Relaxed structures from a DFT study of Zr on Ag's site at the 1/2⟨110⟩ edge dislocation in Ag (Fm-3m)

They can include metastable forms and reference structures, such as a clean host or a free molecule. Learned potentials proposed many of the starting structures, and made any amorphous part.

The defect in the perfect supercell (Ag287Zr), relaxed in PBEsol with the first 48 atoms held:
288
Lattice="22.9323 0 0 11.4661 21.0646 0 0 0 9.93" pbc="T T T"
Ag 5.733 7.022 0
Ag 8.6 7.022 0
Ag 11.466 7.022 0
Ag 14.333 7.022 0
Ag 10.033 2.341 0.828
Ag 18.633 9.362 0.828
Ag 21.499 9.362 0.828
Ag 24.366 9.362 0.828
Ag 21.499 16.384 0.828
Ag 8.6 4.681 1.655
Ag 11.466 4.681 1.655
Ag 20.066 11.703 1.655
Ag 22.932 11.703 1.655
Ag 10.033 0 2.483
Ag 7.166 7.022 2.483
Ag 10.033 7.022 2.483
Ag 12.899 7.022 2.483
Ag 21.499 14.043 2.483
Ag 17.199 9.362 3.31
Ag 20.066 9.362 3.31
Ag 22.932 9.362 3.31
Ag 25.799 9.362 3.31
Ag 10.033 4.681 4.138
Ag 21.499 11.703 4.138
Ag 5.733 7.022 4.965
Ag 8.6 7.022 4.965
Ag 11.466 7.022 4.965
Ag 14.333 7.022 4.965
Ag 10.033 2.341 5.793
Ag 18.633 9.362 5.793
Ag 21.499 9.362 5.793
Ag 24.366 9.362 5.793
Ag 21.499 16.384 5.793
Ag 8.6 4.681 6.62
Ag 11.466 4.681 6.62
Ag 20.066 11.703 6.62
Ag 22.932 11.703 6.62
Ag 10.033 0 7.448
Ag 7.166 7.022 7.448
Ag 10.033 7.022 7.448
Ag 12.899 7.022 7.448
Ag 21.499 14.043 7.448
Ag 17.199 9.362 8.275
Ag 20.066 9.362 8.275
Ag 22.932 9.362 8.275
Ag 25.799 9.362 8.275
Ag 10.033 4.681 9.103
Ag 21.499 11.703 9.103
Ag 0.014 0.028 0.009
Ag 2.876 0.004 0.003
Ag 5.737 0.002 -0.001
Ag 8.601 0.002 0.001
Ag 11.465 0.001 0.001
Ag 14.328 0.001 0.001
Ag 17.189 0.003 0.005
Ag 20.051 0.022 0.012
Ag 22.933 7.023 0
Ag 8.599 14.035 0.004
Ag 11.468 14.035 0.004
Ag 14.334 14.043 -0.001
Ag 17.201 14.043 0
Ag 20.067 14.043 0
Ag 22.932 14.043 0
Ag 25.798 14.043 0
Ag 28.665 14.043 0
Ag 4.304 2.342 0.828
Ag 7.167 2.341 0.829
Ag 12.899 2.34 0.829
Ag 15.761 2.342 0.829
Ag 1.445 2.36 0.833
Ag 18.62 2.359 0.833
Ag 21.498 2.352 0.826
Ag 7.166 9.363 0.829
Ag 10.033 9.361 0.83
Ag 12.899 9.362 0.829
Ag 15.767 9.361 0.828
Ag 27.231 9.361 0.828
Ag 10.03 16.36 0.84
Ag 12.899 16.386 0.824
Ag 15.767 16.383 0.826
Ag 18.635 16.383 0.827
Ag 24.364 16.384 0.828
Ag 27.232 16.383 0.827
Ag 30.1 16.384 0.824
Ag 14.347 18.725 1.648
Ag 28.652 18.724 1.649
Ag 2.873 4.691 1.657
Ag 5.734 4.681 1.656
Ag 14.331 4.681 1.656
Ag 17.192 4.691 1.658
Ag 20.065 4.685 1.654
Ag 22.932 4.685 1.655
Ag 8.6 11.702 1.658
Ag 11.467 11.701 1.659
Ag 14.334 11.702 1.655
Ag 17.199 11.703 1.654
Ag 25.799 11.703 1.655
Ag 28.664 11.702 1.656
Ag 11.479 18.726 1.676
Ag 17.204 18.725 1.658
Ag 20.066 18.725 1.656
Ag 22.931 18.724 1.655
Ag 25.794 18.724 1.659
Ag 31.525 18.721 1.673
Ag 1.442 0.005 2.486
Ag 4.305 0.003 2.484
Ag 7.168 0.002 2.484
Ag 12.898 0.001 2.484
Ag 15.76 0.002 2.485
Ag 18.625 0.003 2.487
Ag 21.499 0.001 2.476
Ag 4.302 7.025 2.484
Ag 15.763 7.025 2.485
Ag 18.632 7.023 2.482
Ag 21.498 7.026 2.479
Ag 24.366 7.024 2.482
Ag 10.034 14.028 2.499
Ag 12.9 14.044 2.483
Ag 15.766 14.045 2.481
Ag 18.634 14.043 2.481
Ag 24.365 14.043 2.482
Ag 27.232 14.044 2.481
Ag 30.098 14.043 2.483
Ag 2.869 2.343 3.311
Ag 5.735 2.342 3.312
Ag 8.6 2.342 3.311
Ag 11.465 2.342 3.311
Ag 14.33 2.341 3.313
Ag 17.196 2.341 3.312
Ag 20.064 2.343 3.306
Ag 22.932 2.341 3.305
Ag 5.734 9.363 3.311
Ag 8.599 9.361 3.311
Ag 11.467 9.361 3.311
Ag 14.332 9.364 3.311
Ag 11.467 16.381 3.315
Ag 14.335 16.384 3.307
Ag 17.202 16.383 3.307
Ag 20.067 16.383 3.311
Ag 22.931 16.383 3.31
Ag 25.796 16.382 3.309
Ag 28.662 16.383 3.308
Ag 31.531 16.38 3.317
Ag 4.301 4.681 4.139
Ag 7.167 4.682 4.139
Ag 12.899 4.682 4.139
Ag 15.765 4.68 4.139
Ag 18.631 4.682 4.137
Ag 21.498 4.691 4.13
Ag 24.365 4.682 4.136
Ag 7.167 11.702 4.14
Ag 10.034 11.693 4.145
Ag 12.901 11.702 4.139
Ag 15.767 11.704 4.136
Ag 18.633 11.702 4.137
Ag 24.365 11.702 4.136
Ag 27.231 11.703 4.136
Ag 12.922 18.725 4.138
Ag 15.772 18.725 4.137
Ag 18.636 18.724 4.138
Ag 21.499 18.724 4.138
Ag 24.363 18.724 4.138
Ag 27.226 18.723 4.138
Ag 30.076 18.724 4.136
Ag 32.965 18.724 4.136
Ag 0.001 0.004 4.957
Ag 2.87 0.002 4.966
Ag 5.735 0.001 4.967
Ag 8.601 0.001 4.965
Ag 11.465 0.001 4.965
Ag 14.33 0.001 4.968
Ag 17.197 0 4.969
Ag 20.065 0.003 4.959
Ag 17.2 7.02 4.964
Ag 20.065 7.023 4.965
Ag 22.933 7.023 4.965
Ag 25.798 7.021 4.964
Ag 8.6 14.043 4.969
Ag 11.468 14.041 4.969
Ag 14.336 14.043 4.964
Ag 17.202 14.043 4.962
Ag 20.067 14.042 4.965
Ag 22.932 14.042 4.965
Ag 25.797 14.042 4.963
Ag 28.662 14.041 4.964
Ag 1.434 2.341 5.792
Ag 4.3 2.34 5.794
Ag 7.167 2.341 5.794
Ag 12.898 2.341 5.795
Ag 15.766 2.339 5.795
Ag 18.632 2.34 5.792
Ag 21.498 2.356 5.776
Ag 7.167 9.36 5.794
Ag 10.034 9.358 5.796
Ag 12.9 9.361 5.793
Ag 15.769 9.359 5.79
Ag 27.23 9.359 5.791
Ag 10.033 16.384 5.798
Ag 12.906 16.381 5.788
Ag 15.772 16.382 5.79
Ag 18.634 16.383 5.791
Ag 24.364 16.382 5.792
Ag 27.226 16.381 5.791
Ag 30.09 16.379 5.788
Ag 2.868 4.682 6.62
Ag 5.733 4.681 6.62
Ag 14.333 4.681 6.621
Ag 17.198 4.682 6.621
Ag 20.065 4.683 6.617
Ag 22.932 4.683 6.617
Ag 8.6 11.699 6.621
Ag 11.467 11.699 6.621
Ag 14.34 11.693 6.617
Ag 17.201 11.703 6.619
Ag 25.798 11.703 6.62
Ag 28.659 11.693 6.618
Ag 11.475 18.726 6.598
Ag 14.346 18.725 6.626
Ag 17.204 18.725 6.616
Ag 20.067 18.725 6.62
Ag 22.932 18.724 6.62
Ag 25.793 18.724 6.617
Ag 28.651 18.723 6.626
Ag 31.517 18.724 6.596
Ag 1.431 -0.001 7.45
Ag 4.299 0.001 7.448
Ag 7.168 0 7.448
Ag 12.897 0.001 7.449
Ag 15.764 0.001 7.449
Ag 21.497 0.025 7.433
Ag 4.301 7.023 7.448
Ag 15.765 7.023 7.448
Ag 18.633 7.022 7.447
Ag 21.499 7.023 7.446
Ag 24.366 7.021 7.446
Ag 10.034 14.032 7.449
Ag 12.912 14.025 7.443
Ag 15.771 14.041 7.446
Ag 18.633 14.044 7.446
Ag 24.365 14.043 7.447
Ag 27.228 14.041 7.447
Ag 30.086 14.024 7.442
Ag 30.098 21.062 7.451
Ag 2.867 2.341 8.275
Ag 5.734 2.342 8.275
Ag 8.6 2.341 8.276
Ag 11.465 2.341 8.276
Ag 14.331 2.341 8.275
Ag 17.198 2.341 8.276
Ag 20.064 2.349 8.272
Ag 22.933 2.349 8.27
Ag 5.734 9.362 8.277
Ag 8.599 9.361 8.276
Ag 11.467 9.361 8.276
Ag 14.333 9.362 8.276
Ag 11.48 16.362 8.265
Ag 14.342 16.381 8.27
Ag 17.203 16.383 8.275
Ag 20.067 16.383 8.275
Ag 22.931 16.383 8.275
Ag 25.794 16.382 8.276
Ag 28.655 16.379 8.272
Ag 31.518 16.358 8.266
Ag 4.301 4.683 9.102
Ag 7.167 4.682 9.103
Ag 12.899 4.681 9.103
Ag 15.764 4.682 9.104
Ag 18.631 4.683 9.101
Ag 21.499 4.687 9.1
Ag 24.366 4.683 9.1
Ag 7.166 11.701 9.105
Ag 10.033 11.697 9.105
Ag 12.901 11.701 9.104
Ag 15.768 11.702 9.101
Ag 18.634 11.702 9.102
Ag 24.365 11.702 9.103
Ag 27.231 11.701 9.103
Ag 12.923 18.724 9.104
Ag 15.792 18.724 9.102
Ag 18.642 18.725 9.102
Ag 21.499 18.724 9.103
Ag 24.355 18.724 9.104
Ag 27.204 18.724 9.102
Ag 30.07 18.723 9.099
Zr 32.964 18.724 9.102
Ag 17.199 7.022 9.929
Ag 20.065 7.023 9.929
Ag 25.798 7.022 9.929
